GGA-PBEsol predicts that K4SnPbSe2Te2 (Pm) has a B_0 of 14 GPa.

GGA-PBEsol predicts that Hf₂ZnN (#166) has a C13 of 102.7 GPa, a C33 of 232.3 GPa, a C44 of 92.39 GPa, an intraband plasma frequency ω_p (isotropic average) of 4.216 eV, an in-plane Drude plasma frequency of 4.471 eV and a free-carrier plasma energy in the c direction of 3.653 eV.

r2SCAN meta-GGA gives zirconium molybdate (#15) (remark: without LO-TO splitting) a highest Γ-point phonon frequency of 1025 1/cm.

r2SCAN+D3(BJ) gives B₂PAs (#122) a low-frequency dielectric constant of 9.2.

mBJ gives YAgOS (#166) (with the lattice vectors of YAgOSe) a calculated band-gap energy of 1.93 eV.

r2SCAN meta-GGA gives Sn₂Mg₂S₃Se (#25) an enthalpy of formation of -0.80 eV atom⁻¹.

optB88-vdW gives TiSnPtSe6 (P312) (remark: without LO-TO splitting) a highest Γ-point phonon frequency of 220 1/cm.

HSE03 gives YInS2 (R-3m) (on the lattice of ScInS2) a calculated band-gap energy of 1.06 eV.

r2SCAN+D3(BJ) predicts that ZrSe₂Br₂ (#12) (under biaxial strain of -2.4% in the (001) plane) has a total energy per atom referenced to zero strain of 9.572 meV per atom and a mean biaxial stress (tension positive) of -2.406 GPa.

SOGGA11 predicts that SnGeTiO₆ (#149) has an enthalpy of formation of -1.70 eV atom⁻¹.

DFT-LDA predicts that Zn₂SnSiN₄ (#82) (under biaxial strain of +2% in the (001) plane) has a total energy per atom referenced to zero strain of 6.426 meV per atom and a mean biaxial stress (tension positive) of 4.411 GPa.

r2SCAN+rVV10 gives La2FeAlO6 (I4/m) (+1.5% biaxial strain in the (001) plane) (remark: not the ground state) a highest spin moment of any atom of 4.022 μ_B, a total energy per atom referenced to zero strain of 5.145 meV per atom and a mean biaxial stress (tension positive) of 4.673 GPa.